NiPd2Sn6 (P-3m1) by DFT-r2SCAN => ρ 8.31 g/cm3, energy relative to competing phases 9 meV/atom, crystal binding energy relative to isolated atoms 3.86 eV per atom, density of states at the Fermi level 0.37 per eV per atom
TcCu49Ge6 (technetium copper germanide) (Pm) by DFT-r2SCAN => ρ 9.10 g/cm3, energy relative to competing phases 35 meV/atom, crystal binding energy relative to isolated atoms 3.91 eV per atom, density of states at the Fermi level 0.30 per eV per atom
NaLa2Sb3O11 (Pn-3) by DFT-r2SCAN => ρ 6.35 g/cm3, energy relative to competing phases 53 meV/atom, crystal binding energy relative to isolated atoms 5.11 eV per atom
Li4MgN2 (lithium magnesium nitride) (R-3m) by DFT-r2SCAN => ρ 2.04 g/cm3, crystal binding energy relative to isolated atoms 3.09 eV per atom
Nb2PdSe6 (P21/c) by r2SCAN+rVV10 => ρ 6.16 g/cm3, energy relative to competing phases 14 meV/atom, crystal binding energy relative to isolated atoms 4.60 eV per atom, density of states at the Fermi level 0.17 per eV per atom
LaBN2 (R-3c) by DFT-r2SCAN => ρ 5.66 g/cm3, energy relative to competing phases 16 meV/atom, crystal binding energy relative to isolated atoms 6.47 eV per atom
TiMoGa2Ge2 (titanium molybdenum gallium germanide) (P1) by DFT-r2SCAN => ρ 7.69 g/cm3, crystal binding energy relative to isolated atoms 4.24 eV per atom, density of states at the Fermi level 0.358 per eV per atom
HgSn13Se26 (mercury tin selenide) (R-3) by r2SCAN+rVV10 => ρ 5.91 g/cm3, energy relative to competing phases 32 meV/atom, crystal binding energy relative to isolated atoms 3.30 eV per atom
Sm2(O2)(SeO3)2·2H2O (P21/c) by r2SCAN+rVV10 => ρ 4.58 g/cm3, energy relative to competing phases 77 meV/atom
In6AsP5 (P3m1) by r2SCAN+rVV10 => ρ 4.91 g/cm3, energy relative to competing phases 9 meV/atom, crystal binding energy relative to isolated atoms 3.40 eV per atom
AuInO2 (Cmcm) by DFT-r2SCAN => ρ 9.66 g/cm3, crystal binding energy relative to isolated atoms 4.04 eV per atom
ZnBeO2 (zinc beryllium oxide) (I-42d) by DFT-r2SCAN => ρ 4.93 g/cm3, energy relative to competing phases 43 meV/atom, crystal binding energy relative to isolated atoms 5.00 eV per atom
BaRhSi (barium rhodium silicide) (P4/nmm) by DFT-r2SCAN => ρ 5.27 g/cm3, energy relative to competing phases -54 meV/atom, crystal binding energy relative to isolated atoms 4.90 eV per atom, density of states at the Fermi level 0.43 per eV per atom
Mg12Zn3NbTe16 (magnesium zinc niobium telluride) (I-42m) by r2SCAN+rVV10 => ρ 4.20 g/cm3, energy relative to competing phases 93 meV/atom, crystal binding energy relative to isolated atoms 3.11 eV per atom
LaMn3Ti4O12 (lanthanum manganese titanium oxide) (Im-3) by r2SCAN+U => ρ 5.22 g/cm3, energy relative to competing phases 31 meV/atom, density of states at the Fermi level 0.14 per eV per atom
Na2La2Ag(BO3)3 (Ima2) by DFT-r2SCAN => ρ 4.66 g/cm3, energy relative to competing phases 35 meV/atom, crystal binding energy relative to isolated atoms 6.03 eV per atom